Simulation summary

Q: What does DFT-r2SCAN give for La3MgPt (C2/m)?
A: The states at Fermi level with spin-orbit coupling is 0.90 per eV per atom and the cohesive energy with spin-orbit coupling is 4.22 eV/atom.

Task: estimate the DFT-r2SCAN result for W₃NiB₃ (Cmcm, no. 63).
Answer: states at Fermi level with spin-orbit coupling 0.29 per eV per atom and cohesive energy with spin-orbit coupling 6.99 eV/atom

Q: What does DFT-r2SCAN give for LaPdAuIn₂ (P4/nmm, no. 129)?
A: The states at Fermi level with spin-orbit coupling is 0.59 per eV per atom.

Q: What does DFT-r2SCAN give for Zr₂Au₃Al₄ (Cmce, no. 64)?
A: The states at Fermi level with spin-orbit coupling is 0.29 per eV per atom.

Q: What does r2SCAN+rVV10 give for MnUTe3 (Cmcm)?
A: The states at Fermi level with spin-orbit coupling is 0.53 per eV per atom.

Task: estimate the DFT-r2SCAN result for MoRh2Ir (Amm2).
Answer: states at Fermi level with spin-orbit coupling 0.74 per eV per atom

Q: What does DFT-r2SCAN give for NaTl4Np3O12 (Im-3m)?
A: The states at Fermi level with spin-orbit coupling is 0.70 per eV per atom.

Task: estimate the DFT-r2SCAN result for ScRhAu₄ (C2/m, no. 12).
Answer: states at Fermi level with spin-orbit coupling 0.54 per eV per atom

Task: estimate the DFT-r2SCAN result for Sr₃Pt₃Zn₂ (Cmcm, no. 63).
Answer: states at Fermi level with spin-orbit coupling 0.37 per eV per atom

Task: estimate the DFT-r2SCAN result for Sc₂Ir₅B₄ (Fmmm, no. 69).
Answer: states at Fermi level with spin-orbit coupling 0.30 per eV per atom and cohesive energy with spin-orbit coupling 6.60 eV/atom

Q: What does DFT-r2SCAN give for ordered Hf₀.₂₅Zr₀.₇₅Rh (P4/mmm, no. 123)?
A: The states at Fermi level with spin-orbit coupling is 0.93 per eV per atom and the cohesive energy with spin-orbit coupling is 6.29 eV/atom.

Q: What does DFT-r2SCAN give for Ba₂MnPt₄Sn₃ (P-4m2, no. 115)?
A: The states at Fermi level with spin-orbit coupling is 0.48 per eV per atom.

Task: estimate the r2SCAN+rVV10 result for Ca₂Sb₃ (Pnna, no. 52).
Answer: states at Fermi level with spin-orbit coupling 0.20 per eV per atom

Q: What does DFT-r2SCAN give for Mn₅Rh₆Sb (Immm, no. 71)?
A: The states at Fermi level with spin-orbit coupling is 0.49 per eV per atom.

Q: What does DFT-r2SCAN give for DyPt₃B (P4mm, no. 99)?
A: The states at Fermi level with spin-orbit coupling is 0.15 per eV per atom.

Q: What does r2SCAN+rVV10 give for TiTeS (C2/m, no. 12)?
A: The states at Fermi level with spin-orbit coupling is 0.28 per eV per atom.

Q: What does DFT-r2SCAN give for PtAg₆Au (P4/mmm, no. 123)?
A: The states at Fermi level with spin-orbit coupling is 0.22 per eV per atom.

Q: What does DFT-r2SCAN give for WRu₃ (I4/mmm, no. 139)?
A: The states at Fermi level with spin-orbit coupling is 0.78 per eV per atom and the cohesive energy with spin-orbit coupling is 6.46 eV/atom.

Task: estimate the DFT-r2SCAN result for Ca₂Ir₃InGa₄ (P-4m2, no. 115).
Answer: states at Fermi level with spin-orbit coupling 0.41 per eV per atom

Task: estimate the DFT-r2SCAN result for Ba₄MgSn₃O₁₂ (Im-3m, no. 229).
Answer: states at Fermi level with spin-orbit coupling 0.52 per eV per atom

Q: What does DFT-r2SCAN give for Sr₆IrAg (P-31c, no. 163)?
A: The states at Fermi level with spin-orbit coupling is 0.68 per eV per atom.

Q: What does r2SCAN+rVV10 give for Cs₂AcPaS₄ (P2/m, no. 10)?
A: The states at Fermi level with spin-orbit coupling is 0.48 per eV per atom.

Task: estimate the DFT-r2SCAN result for HfPt₆Cu₅ (Cmmm, no. 65).
Answer: states at Fermi level with spin-orbit coupling 0.38 per eV per atom and cohesive energy with spin-orbit coupling 5.14 eV/atom

Q: What does DFT-r2SCAN give for Ti₅CrSb₂ (I4/mcm, no. 140)?
A: The states at Fermi level with spin-orbit coupling is 0.73 per eV per atom.